Computed values

ZnC4H4O4 (C2, #5), N-on-C substitution (N_C) (3-fold site), substitution level 1/16
functional: LDA
remark: doubtful: it includes the strain energy of another functional's geometry
energy of substitution: 3.14 eV

hcp Ni (P63/mmc), Al substituting for Ni, 1 in 36
functional: PET-OMat-S (machine-learned potential)
energy of substitution: -1.64 eV

Ag3Pd (P6_3/mmc, #194), Pt-on-Ag substitution (Pt_Ag), substitution level 1/18
functional: GGA-PBEsol
energy of substitution: 0.21 eV

As3Ga5Se3 (Pmm2, #25), S-on-As substitution (S_As) (site 1 of 2), substitution level 1/12
functional: GGA-PBEsol
energy of substitution: 0.31 eV

Co2MnSn (Fm-3m, #225), Fe-on-Co substitution (Fe_Co), substitution level 1/16
functional: GGA-PBEsol
energy of substitution: 0.44 eV

GeO5SnSr (C2/c, #15), In-on-Ge substitution (In_Ge), substitution level 1/4
functional: GGA-PBEsol
energy of substitution: 3.48 eV

Ba2Ga3Sn (Pmm2, #25), Sb-on-Sn substitution (Sb_Sn), substitution level 1/4
functional: PET-MAD-S 1.6 (machine-learned potential)
energy of substitution: -0.50 eV

AgCoCu5 (P1, #1), Fe-on-Cu substitution (Fe_Cu) (next to 1 Ag, 1 Co and 10 Cu), substitution level 1/20
functional: SevenNet-0 (machine-learned potential)
energy of substitution: 0.38 eV

GaInS3 (P6_1, #169), Hf-on-In substitution (Hf_In), substitution level 1/6
functional: HSE
remark: doubtful: it includes the strain energy of another functional's geometry
energy of substitution: -1.34 eV

CuAu-ordered copper indium sulfide (P-4m2, #115), Ge-on-Cu substitution (Ge_Cu), substitution level 1/8
functional: PET-OMat-S (machine-learned potential)
energy of substitution: 1.61 eV

C4GeSi4Sn (Cm, #8), Bi-on-Ge substitution (Bi_Ge), substitution level 1/5
functional: GGA-PBEsol
energy of substitution: 1.82 eV

RhPd3Te6 (R3), Ni substituting for Pd (site 2 of 3), 1 in 12
functional: MACE-MPA-0 (machine-learned potential)
energy of substitution: 0.49 eV